## KMn2AsSe (I4mm, no. 107)
HSE06 results
calculated direct gap Eg^dir: 1.88 eV

## K2TiTeO6 (Fm-3m)
r2SCAN results
effective mass of electrons: 0.45 m0

## KNa3Be2F8 (P-3, no. 147)
a learned potential, harmonic, on a structure that the potential relaxed and DFT didn't results
minimum optical mode frequency at Γ from a machine-learning force field (MLFF, imaginary modes negative): 53 cm-1
maximum phonon frequency at Γ from a machine-learned interatomic potential (no NAC): 953 cm-1
minimum phonon frequency over cell-doubling q-points with a machine-learned interatomic potential (negative values denote imaginary frequencies): -20 cm-1
largest imaginary phonon frequency from a machine-learning potential (given as negative, 0 if none): -20 cm-1
phonon ω_max (MLIP): 1000 cm-1

## CsCuF4 (P4/mmm, no. 123)
r2SCAN+rVV10 results
theoretical density: 4.89 g/cc
energy of cohesion: 3.66 eV/atom

## SrLa2S2F4 (I4/mmm, no. 139)
r2SCAN results
volume per atom: 18 Å3/atom

## Mn2ThSe4 (I422, no. 97)
r2SCAN results
volume per atom: 24 Å3/atom

## Ca5Ti2As6 (Pbam, no. 55)
r2SCAN results
net magnetic moment μ: 0.0 Bohr magnetons per atom

## CaPdCd (P-62m, no. 189)
r2SCAN results
volume per atom: 22 Å3/atom

## Zr3Cu4Zn (Im-3m, no. 229)
r2SCAN results
volume per atom: 16 Å3/atom

## CsZnCl3 (Amm2, no. 38), gap: HSE06
the Bethe-Salpeter equation (on r2SCAN's bands, from HSE06's gap) results
first bright exciton energy (based on the HSE06 gap): 4.44 eV

## LuZr3S6 (C2/m, no. 12)
r2SCAN, from the optical spectrum results
Drude plasma energy ħω_p: 3.75 eV

## Rb3KPd2O4 (Pmm2, no. 25)
HSE06 results
calculated band gap Eg: 3.0 eV

## Ba3GeBr2 (Immm)
r2SCAN+rVV10 results
−ε′/ε″ (633 nm): 0.00
R(633 nm): 24 %

## SrNiBN (P4/nmm)
PBEsol results
resistivity of a square wire of width 8 nm at 300 K: 153.3 μΩ·cm

## ScNb4GaSi3 (P21, no. 4)
r2SCAN results
volume per atom: 17 Å3/atom

## PdPo2 (P-3m1)
PBE results
theoretical density: 10.32 g/cc
energy of cohesion: 3.08 eV/atom
electronic density of states at the Fermi level N(EF): 0.53 per eV per atom